We ran r2SCAN+rVV10 on H2TeO4 [P2_1/c, #14] and found that its hole DOS effective mass is 2.6 m₀, its hole effective density of states (Nv) at 300 K is 1e+20 cm⁻³ and its energy separation between the two highest valence bands is 0.44 eV.
When Ag2SbBr5 [Cm, #8] is calculated with r2SCAN+rVV10, the hole DOS effective mass is 5.9 m₀, the hole effective density of states (Nv) at 300 K is 3.6e+20 cm⁻³ and the energy separation between the two highest valence bands is 0.28 eV.
We ran r2SCAN+rVV10 on UGd3O4Br4 [Amm2, #38] and found that its hole DOS effective mass is 9.2 m₀, its hole effective density of states (Nv) at 300 K is 7e+20 cm⁻³ and its VB1–VB2 splitting in the spin channel of the VBM is 0.05 eV.
When BaSn2O4H2 [P2_1/m, #11] is calculated with r2SCAN+rVV10, the hole DOS effective mass is 2.8 m₀, the hole effective density of states (Nv) at 300 K is 1.2e+20 cm⁻³ and the energy separation between the two highest valence bands is 0.55 eV.
We ran r2SCAN+rVV10 on AgYCl4 [P2/m, #10] and found that its hole DOS effective mass is 4.3 m₀, its hole effective density of states (Nv) at 300 K is 2.3e+20 cm⁻³ and its energy separation between the two highest valence bands is 0.40 eV.
We ran r2SCAN+rVV10 on ordered SnSe0.75S0.25 [Pm, #6] and found that its hole DOS effective mass is 0.85 m₀, its hole effective density of states (Nv) at 300 K is 2e+19 cm⁻³ and its energy separation between the two highest valence bands is 0.09 eV.
When TlBr [Cmcm, #63] is calculated with r2SCAN+rVV10, the hole DOS effective mass is 0.81 m₀, the hole effective density of states (Nv) at 300 K is 1.8e+19 cm⁻³ and the energy separation between the two highest valence bands is 0.08 eV.
When AgPSe3F6 [C2/m, #12] is calculated with r2SCAN+rVV10, the hole DOS effective mass is 3.4 m₀, the hole effective density of states (Nv) at 300 K is 1.6e+20 cm⁻³ and the energy separation between the two highest valence bands is 0.00 eV.
When NbSe2I2 [C2/m, #12] is calculated with r2SCAN+rVV10, the hole DOS effective mass is 3.7 m₀, the hole effective density of states (Nv) at 300 K is 1.8e+20 cm⁻³ and the energy separation between the two highest valence bands is 0.53 eV.
We ran r2SCAN+rVV10 on AgOF2 [C2] and found that its hole DOS effective mass is 18 m₀, its hole effective density of states (Nv) at 300 K is 1.9e+21 cm⁻³ and its VB1–VB2 splitting in the spin channel of the VBM is 0.00 eV.
When HfTiS4 [C2/m] is calculated with r2SCAN+rVV10, the hole DOS effective mass is 2.8 m₀, the hole effective density of states (Nv) at 300 K is 1.2e+20 cm⁻³ and the energy separation between the two highest valence bands is 0.01 eV.
When SrB2O(OH)6·2H2O [P-1] is calculated with r2SCAN+rVV10, the hole DOS effective mass is 14 m₀, the hole effective density of states (Nv) at 300 K is 1.3e+21 cm⁻³ and the energy separation between the two highest valence bands is 0.02 eV.
When LuSeBr [Pmmn, #59] is calculated with r2SCAN+rVV10, the hole DOS effective mass is 1.6 m₀, the hole effective density of states (Nv) at 300 K is 4.9e+19 cm⁻³ and the energy separation between the two highest valence bands is 0.11 eV.
When Hg3PaSe2Br6 [C2/m] is calculated with r2SCAN+rVV10, the hole DOS effective mass is 6.7 m₀, the hole effective density of states (Nv) at 300 K is 4.3e+20 cm⁻³ and the VB1–VB2 splitting in the spin channel of the VBM is 1.19 eV.
When PtS2 [Pbca, #61] is calculated with r2SCAN+rVV10, the hole DOS effective mass is 0.88 m₀, the hole effective density of states (Nv) at 300 K is 2.1e+19 cm⁻³ and the energy separation between the two highest valence bands is 0.78 eV.
When HoI2Br [C2/m, #12] is calculated with r2SCAN+rVV10, the hole DOS effective mass is 1.2 m₀, the hole effective density of states (Nv) at 300 K is 3.2e+19 cm⁻³ and the energy separation between the two highest valence bands is 0.36 eV.